First-principles data

Q: What does PBEsol ΔSCF on r2SCAN+rVV10 geometries give for a C atom (in a molecule with no bond to the surface; bonded to 2 H and 2 C) of intact adsorbed Si(nPr)(OMe)3 on amorphous SiO₂ with 4.1 OH groups/nm² (adsorbed at an areal density of 0.69/nm²) (remark: its lab check passed, but had no case like this; one small patch, and a learned potential made the glass; the surface is metastable, as it has a lower form)?
A: The EB(C 1s) (adsorbate-free surface E_vac = 0, calibrated to one experimental line) is 290.06 eV.